{"compound": "Cu₃VTeS₃(101̄1) slab", "space_group": "R3m", "system": "terminated by a half-occupied layer of Cu, with 2 S beneath, from the bulk band edges", "method": "r²SCAN", "ionization energy [eV]": 4.48}
{"compound": "inverse spinel NiGa₂O₄(001) slab", "space_group": "Imma", "system": "terminated by a half-occupied layer of Ga₂O₄, with Ga beneath, from the bulk band edges", "method": "r2SCAN+U", "ionization energy [eV]": 8.25}
{"compound": "BaMgH₄(001) slab", "space_group": "Cmcm", "system": "terminated by a half-occupied layer of H, with BaMgH beneath, from the bulk band edges", "method": "r²SCAN", "ionization energy [eV]": 4.59}
{"compound": "CoSF(101) slab", "space_group": "P2/m", "system": "F-terminated, with S beneath, from the bulk band edges", "method": "HSE", "ionization energy [eV]": 7.46}
{"compound": "MnPtF6", "space_group": "R-3", "system": "(0001) surface, ending in half a plane of Mn over 3 F, from the bulk band edges", "method": "r2SCAN+U", "ionization energy [eV]": 8.63}
{"compound": "GaO(100) slab", "space_group": "P4₁2₁2", "system": "GaO-terminated, with Ga beneath, from the bulk band edges", "method": "HSE", "ionization energy [eV]": 7.32}
{"compound": "delafossite LuAgO₂(011̄2) slab", "system": "O-terminated, with LuAg beneath, from the bulk band edges", "method": "HSE", "ionization energy [eV]": 6.09}
{"compound": "SrTa₂V₂O₁₁(001) slab", "space_group": "Cm", "system": "terminated by a half-occupied layer of SrO₂, with V and 2 O beneath, from the bulk band edges", "method": "HSE", "ionization energy [eV]": 6.91}
{"compound": "TlFe2S2", "space_group": "Cmcm", "system": "(041) surface, ending in S over 2 Fe, from the bulk band edges", "method": "r²SCAN", "ionization energy [eV]": 4.17}
{"compound": "Ag(AsF₆)F(001) slab", "space_group": "Pnma", "system": "terminated by 2 F, with F, As (out of AsF₂), F, 2 F (out of AsF₂) and F beneath, from the bulk band edges", "method": "HSE", "remark": "The electron affinity lies outside the usual range, so it may be wrong", "ionization energy [eV]": 12.05}
{"compound": "SrZnPdF6", "space_group": "P312", "system": "(10-11) surface, ending in F over F and Pd, from the bulk band edges", "method": "r²SCAN", "ionization energy [eV]": 6.75}
{"compound": "ordered CuIn₀.₇₅Al₀.₂₅Se₂(001) slab", "space_group": "P1", "system": "Cu-terminated, with Se beneath, from the bulk band edges", "method": "r²SCAN", "ionization energy [eV]": 5.10}
{"compound": "Sr₆Co(CN₂)₂N₃(010) slab", "space_group": "P2₁2₁2", "system": "terminated by a half-occupied layer of N, with C beneath, from the bulk band edges", "method": "r²SCAN", "ionization energy [eV]": 2.81}
{"compound": "ordered Cd₀.₂Zn₀.₈Te₀.₈Se₀.₂(152) slab", "space_group": "Imm2", "system": "Zn₄Te₄-terminated, with CdSe beneath, from the bulk band edges", "method": "HSE", "ionization energy [eV]": 5.69}
{"compound": "C₁₆H₁₂CdN₁₀S₂(010) slab", "space_group": "P1̄", "system": "H-terminated, with H and C beneath, from the bulk band edges", "method": "r2SCAN+rVV10", "ionization energy [eV]": 5.44}
{"compound": "tetradymite-type Sb₂Te₂Se(0001) slab", "system": "Te-terminated, with Sb beneath, from the bulk band edges", "method": "HSE", "ionization energy [eV]": 4.73}